First-principles data

a Ge vacancy near the interface of HfO2/SiO2 on Si0.75Ge0.25(001) strained to Si, 4.5 Å into the Si0.75Ge0.25 from interface 4, the lower (001) face of Si0.75Ge0.25 against SiO2, at a site bonded to 1 Ge + 3 Si, Fermi level at the VBM of Si0.75Ge0.25, against Ge | HISS (remark: one site in one model; not converged with the cell's size; not checked against measurements) | defect formation energy in charge state +2 4.26 eV
amorphous Ga-Zn oxide (Ga:Zn = 2:1), O atom (bonded to 2 Ga and 2 Zn; 3.57 Å from the defect) at an O vacancy (charge 0; the missing O was bonded to 2 Ga and 2 Zn; nearest metals Zn at 2.1 Å, Ga at 2.2 Å, Ga at 2.2 Å, Zn at 2.3 Å and Ga at 3.5 Å) | r2SCAN (remark: such values missed their lab check; a learned potential made the glass) | C_Q (e²qQ/h) of ¹⁷O -3.03 MHz | EFG asymmetry parameter η 0.39
amorphous InGaZnO₄ capped with amorphous SiO₂ (model no. 2), In atom (bonded to 5 O at 2.06 to 2.27 Å and 1 F at 2.37 Å; bonded to the added F; 2.6 Å into the amorphous InGaZnO4 from the interface) at an O vacancy with added F (charge +1; 1.9 Å into the amorphous InGaZnO4 from the interface) in a stack | HSE06 ΔSCF (remark: atoms' shifts narrowly missed their lab check; one small model of the interface) | ΔE_B(In 3d) referenced to the average line position inside the a-InGaZnO₄ layer without the defect 0.34 eV
B at a symmetric tilt GB (Σ11, GB plane (332), rotation axis [1-10]) in W (bcc), interstitial site, solute coverage 1.06 atoms/nm² | PBEsol with spin–orbit coupling + Landauer transport (remark: the same calculation in r2SCAN missed its lab check on pure metals' clean boundaries; the functionals differ widely on the added resistance; may not be converged) | solute-induced increase in specific grain boundary resistance -0.19 fΩ m² | RA 1.77 fΩ m² | mean probability of electron backscattering at the interface 58.3 % | conductance per area from the Landauer formula 0.3284 ×10¹⁵ S/m²
amorphous In-Ga-Zn oxide (In:Ga:Zn = 2:1:3), Zn atom (bonded to 4 O at 1.92 to 2.04 Å), defect-free, quenched sample 6 | r2SCAN with semicore states (remark: such values missed their lab check; a learned potential made the glass) | ⁶⁷Zn NMR quadrupolar coupling parameter C_Q -16.9 MHz
In-Ga-O in the amorphous phase (In:Ga at. ratio 2:1), O atom (neighbours Ga at 1.86 Å (which has 3 O), In at 2.06 Å (5 O), In at 2.11 Å (5 O); 2.39 Å from the defect) at an O vacancy (charge 0; the missing O was bonded to 2 In and 1 Ga; nearest metals Ga at 1.6 Å, In at 1.9 Å, In at 2.6 Å, Ga at 3.1 Å and In at 3.6 Å), 1 eV line broadening, absolute energy scale set by the measured peak of ZnO | r2SCAN with a full core hole (remark: such values missed their lab check; a learned potential made the glass) | X-ray absorption onset E_onset at the O K edge (0.25 Mb criterion) 531.35 eV | O K-edge XAS centroid (528–548 eV) 538.54 eV | energy position of peak 1 of 3 in the O K-edge X-ray absorption near-edge structure 532.6 eV | energy of the 2nd of 3 peaks in the O K-edge XANES 538.1 eV | hν at O K-edge XAS peak 3 of 3 543.5 eV
the reaction Ir(CH2CHCHCH2)(Cp)* + O* → Ir(CH2CHCHCH2)* + cyclo[CH(O)CHCHCHCH]* on Ir(111) precovered with 7.4 O per nm², 1.61 nm² cell | harmonic transition-state theory on r2SCAN+rVV10//rev-vdW-DF2 (remark: the same calculation in rev-vdW-DF2 missed its lab check on clean surfaces' barriers; the barrier may be too high, as the path starts above the reactants' lowest state; the path may rise further; only an estimate, as no saddle converged; may be too fast, as any rise to the separated fragments isn't counted) | log10 of the forward rate constant in site⁻¹ s⁻¹ at 200 °C and unit coverages -14.0 | log10 of the forward rate constant in site⁻¹ s⁻¹ at 300 °C and unit coverages -9.4 | log10 of the forward rate constant in site⁻¹ s⁻¹ at 400 °C and unit coverages -6.1
polar orthorhombic (Pca21) HfO2 with In on 6.25% of the cation sites and compensating vacancies on 1.56% of the O sites, (111) film at +2% biaxial strain, one quasi-random Hf30In2O63 cell, uniform polarization reversal with oxygen crossing the cation planes, through Pbcm | r2SCAN+rVV10 | volume per cation at the transition state 33.64 Å^3 | theoretical band gap (at the transition state) 3.9 eV